First-principles data

B2 RuZr [Pm3̄m, no. 221], (001) plane strained biaxially by -1.2% / r2SCAN / density of states within about 0.2 eV of the Fermi level 0.265 states/eV per atom / mean Fermi velocity 7.462 10⁵ m/s / energy relative to the unstrained cell 6.364 meV/atom / mean in-plane stress, positive in tension -4.894 GPa
Zn₂SeTe [P4̄m2, no. 115] / PBE / elastic constant C33 71.18 GPa / elastic constant C44 32.25 GPa / Poisson's ratio (Hill average) 0.294 / longitudinal speed of sound in a polycrystal 3.976 km/s / transverse speed of sound in a polycrystal 2.148 km/s / elastic Debye temperature 239.6 K